We ran r2SCAN+rVV10 with HSE06 band edges on Mo0.25W0.75Te2 on GaSe and found that its E$_{c}$(Mo$_{0.25}$W$_{0.75}$Te$_{2}$) - E$_{c}$(GaSe) is -0.282 eV.
We ran r2SCAN+rVV10 with HSE06 band edges on Bi$_{2}$Te$_{2}$Se/GeI$_{2}$ bilayer (remark: this method failed a lab check: barrier for holes) and found that its E$_{v}$(GeI$_{2}$) - E$_{v}$(Bi$_{2}$Te$_{2}$Se) is -0.623 eV.
We ran r2SCAN+rVV10 on I4/mmm TaNi2(001) on P42/nmc ZrO2(001) and found that its shortest distance across the interface is 1.84 angstrom and its interface dipole potential is 0.529 eV.
When CsSO$_{2}$F (P2$_{1}$/m) is calculated with an optimally tuned hybrid (PBE-based, with a spin-orbit correction), the theoretical difference between the minimum direct gap and the fundamental gap with the optimally tuned hybrid functional is 0.00 eV.